Au diffusion along the Σ9 (221)[1-10] symmetric tilt grain boundary in fcc Cu by RPBE (remark: the same calculation in r2SCAN missed its lab check) → energy difference between substitutional Au and the most stable state of Au there 0.00 eV, energy of the Au–vacancy pair on the Cu lattice sites above the Au ground-state configuration there 0.19 eV, energy of interstitial or interstitialcy Au above the most favourable Au configuration there 0.81 eV